Simulation summary

We ran an optimally tuned hybrid with spin-orbit coupling on TlCs2SbI6 in I4/m, no. 87 and found that its calculated bandgap is 1.29 eV. We ran HSE on Ca2P2Se6 in P21/c, no. 14 and found that its calculated bandgap is 3.19 eV. When VReO6 in C2 is calculated with r²SCAN, the clamped-ion dielectric permittivity ε(∞) is 5.72, the wavenumber of the softest optical phonon is -16 cm⁻¹, the ω_max(Γ) with LO–TO splitting is 1040 cm⁻¹, the highest principal index of refraction is 2.71 and the largest principal value of Z*(V) is 8.98 e. We ran PBEsol, harmonic on ZnNi2Zr in Fm-3m, no. 225 and found that its PBEsol frequency of the lowest zone-center optical mode (imaginary given as negative) is 129 cm⁻¹, its ω_max(Γ) (PBEsol, no NAC) is 228 cm⁻¹, its PBEsol frequency of the softest cell-doubling mode (negative values denote imaginary modes) is 52 cm⁻¹, its most negative imaginary-mode wavenumber calculated with the PBEsol functional (0 if none) is 0 cm⁻¹, its maximum phonon frequency (PBEsol) is 228 cm⁻¹ and its average phonon wavenumber in GGA-PBEsol is 154 cm⁻¹. We ran r²SCAN on YAsS in P4/nmm and found that its formation enthalpy is -1.78 eV/atom. We ran r²SCAN+U on CoF2 in Fm-3m, no. 225 and found that its formation enthalpy is -2.33 eV/atom. In experiments on CoF2 (tetragonal, P42/mnm), the formation enthalpy is -671.5 kJ/mol (298 K). We ran GGA-PBE on RhSeI in P63mc and found that its magnetization M is 0.00 Bohr magnetons per atom. When HgSiF6 in R-3 is calculated with a fit to the RPA's screening (on r²SCAN's bands), the range-separation parameter of the model dielectric function is 1.46 Å⁻¹. We ran r²SCAN+rVV10 on AgPoI in P4/nmm, no. 129 and found that its formation enthalpy is -0.08 eV/atom. We ran r²SCAN on B2 AlSc and found that its formation enthalpy is -0.48 eV/atom. We ran r²SCAN+rVV10 on NaHSe in R-3m, no. 166 and found that its bulk modulus B0 is 22 GPa. When K3Na2Hg3 in P63/mcm is calculated with r²SCAN, the width of the transparency window above the lowest plasmon is 0.40 eV, the hyperbolic bandwidth is 0.00 eV, the C* (CIE L*C*h) is 5, the lightness L* is 90, the CIELAB red–green component is 0.00 and the color coordinate b* is 5. When CaNaAs in Pnma, no. 62 is calculated with HSE, the calculated smallest direct gap is 1.79 eV. We ran r²SCAN+D4 on BiLaO2Cl2 in P4/nmm, no. 129 (remark: without LO-TO splitting) and found that its maximum zone-center phonon frequency (no LO-TO splitting) is 536 cm⁻¹. We ran r²SCAN on CoAl3O6 in R3 and found that its V/N is 8.5 Å^3/atom. When La2TlIO8 in C2/m, no. 12 is calculated with r²SCAN, the formation enthalpy is -1.88 eV/atom.